| compound | symmetry | system | functional | remark | surface energy σ [J/m^2] |
|---|---|---|---|---|---|
| orthorhombic Nb₁₁Ta | Immm, #71 | (001) surface plane, 4.9 Å thin film | r²SCAN+SOC | doubtful: it includes the strain energy of another functional's geometry | 2.34 |
| BaMgF4 | Cmc21 | (010) surface, 14.6 Å film | HSE06 | - | 0.31 |
| hexagonal Ti₄SiC₂Sb | P-6m2, #187 | (11-20) surface plane, 7.8 Å thin film | r2SCAN | - | 1.90 |
| trigonal NiRhRu₄ | P3m1, #156 | (11-20) surface plane, 8.0 Å thin film | HISS | doubtful: it includes the strain energy of another functional's geometry | 3.32 |
| cubic SnInAu | F-43m, #216 | (110) surface plane, 9.3 Å thin film | SCAN+rVV10 | doubtful: it includes the strain energy of another functional's geometry | 0.68 |
| orthorhombic Sn₂Al₂Ba₃ | Immm, #71 | (100) surface plane, 11.4 Å thin film | PET-OMAD-S (machine-learned potential) | - | 0.67 |
| tetragonal W₄VSi₃ | I4/mcm, #140 | (100) surface plane, 9.6 Å thin film | PET-OMat-S (machine-learned potential) | - | 2.79 |
| orthorhombic AlIn₂As₃ | Cmc2₁, #36 | (110) surface plane, 4.1 Å thin film | PBEsol | - | 0.50 |
| orthorhombic BiLaTe | Pnma, #62 | (100) surface plane, 8.0 Å thin film | r²SCAN+SOC | - | 0.92 |
| tetragonal MnMoNbTa | P4mm, #99 | (110) surface plane, 11.0 Å thin film | r2SCAN | doubtful: the cells may be in different spin or electronic states, so their differences needn't come from the stated change | 2.84 |
| trigonal Sn₂CuAu | P-3m1, #164 | (10-10) surface plane, 3.7 Å thin film | HSE06 | doubtful: it includes the strain energy of another functional's geometry | 0.57 |
| WPt3 | Pmmn | (100) surface, 6.8 Å film | MACE-MPA-0 (machine-learned potential) | - | 1.89 |
| tetragonal HfY₂N₃ | I4/mmm, #139 | (110) surface plane, 9.5 Å thin film | rev-vdW-DF2 | doubtful: it includes the strain energy of another functional's geometry | 1.31 |
| Y5Au4Al | P4/mmm | (110) surface, 10.1 Å film | WC | doubtful: it includes the strain energy of another functional's geometry | 1.13 |
| BaNiSnGe2 | I4mm | (100) surface, 6.9 Å film | HSE06 | doubtful: it includes the strain energy of another functional's geometry | 0.70 |
| Ta3Mo | P4/nmm | (100) surface, 9.7 Å film | HSE06 | doubtful: it includes the strain energy of another functional's geometry | 3.13 |